DFT results

Q: What does r²SCAN give for hexagonal Th2BeGa2Si3 in P63/mmc, No. 194?
A: The B0 is 100 GPa.

Task: estimate the r²SCAN+rVV10 result for hexagonal Sr2MgGeTe in P63/mmc, No. 194.
Answer: B0 39 GPa

Q: What does r²SCAN+rVV10 give for Ag2CdSnSe2S2 in Pc?
A: The B0 is 52 GPa.

Q: What does r²SCAN+rVV10 give for cubic Cs6ZrTeF8 in Fm-3m, No. 225?
A: The B0 is 24 GPa.

Task: estimate the r²SCAN result for triclinic EuAg23MgRh7F48 in P1, No. 1.
Answer: B0 63 GPa

Task: estimate the r²SCAN result for orthorhombic-II HfO2.
Answer: B0 251 GPa
In the lab, it shows a bulk modulus of 340 GPa (PbCl2 type).

Task: estimate the r²SCAN result for monoclinic CaPr5C2Br9 in Cm, No. 8.
Answer: B0 23 GPa

Task: estimate the r²SCAN result for rhombohedral Ir3Te2Se6 in R-3, No. 148.
Answer: B0 85 GPa

Task: estimate the r²SCAN result for trigonal Sc7Ti3B12N3Cl in P3m1, No. 156.
Answer: B0 193 GPa

Q: What does r²SCAN give for Co2V2O7 in P-1?
A: The B0 is 85 GPa.

Q: What does r²SCAN+rVV10 give for SiH in P-3m1?
A: The B0 is 25 GPa.

Q: What does r²SCAN give for Zr3TaMo4C8 in P63/mmc?
A: The B0 is 305 GPa.

Q: What does r²SCAN give for KLi2Ba2H5Cl2 in I4/mmm?
A: The B0 is 30 GPa.

Q: What does r²SCAN give for tetragonal Ni5Ge3 in I4/mmm, No. 139?
A: The B0 is 175 GPa.

Task: estimate the r²SCAN result for tetragonal Nb5Ge3.
Answer: B0 190 GPa

Q: What does r²SCAN give for orthorhombic Mn2SnO6 in Pbcn, No. 60?
A: The B0 is 224 GPa.

Task: estimate the r²SCAN result for orthorhombic IrSi2 in Cmce, No. 64.
Answer: B0 214 GPa

Task: estimate the r²SCAN+U result for Ni2SiO4 spinel.
Answer: B0 224 GPa
In the lab, it shows a bulk modulus of 214 GPa (γ (spinel), 298 K, isothermal).

Task: estimate the r²SCAN result for cubic Sc3ZrCo2Ga2 in Pn-3m, No. 224.
Answer: B0 103 GPa

Q: What does r²SCAN give for YNi3Al4O12 in Im-3?
A: The B0 is 237 GPa.

Q: What does r²SCAN give for hexagonal Co4OsPt3 in P-6m2, No. 187?
A: The B0 is 253 GPa.

Task: estimate the r²SCAN+U+rVV10 result for rhombohedral Cr(HF2)3 in R-3, No. 148.
Answer: B0 18 GPa

Q: What does PBEsol give for Ba3Fe2TeO9 in P63/mmc?
A: The B0 is 126 GPa.

Q: What does r²SCAN+rVV10 give for monoclinic Rb8Ce2GdTaS12 in C2, No. 5?
A: The B0 is 37 GPa.

Q: What does r²SCAN+rVV10 give for rhombohedral FeZr6Br12 in R-3, No. 148?
A: The B0 is 30 GPa.

Q: What does r²SCAN give for triclinic Sr8CrNb15O48 in P1, No. 1?
A: The B0 is 117 GPa.

Task: estimate the r²SCAN+U result for triclinic K2FeGeSi2O9 in P-1, No. 2.
Answer: B0 91 GPa

Q: What does r²SCAN give for trigonal Ta2Si2C5 in P-3m1, No. 164?
A: The B0 is 258 GPa.

Task: estimate the r²SCAN result for monoclinic Tl2Ag7Zn16Al7Te32 in Cm, No. 8.
Answer: B0 45 GPa

Q: What does r²SCAN give for monoclinic KNaPb4Bi2Se4S4 in P2/m, No. 10?
A: The B0 is 41 GPa.

Task: estimate the r²SCAN result for orthorhombic Ag2GeS3 in Cmc21, No. 36.
Answer: B0 56 GPa

Task: estimate the r²SCAN+rVV10 result for rhombohedral La4YON4 in R-3m, No. 166.
Answer: B0 140 GPa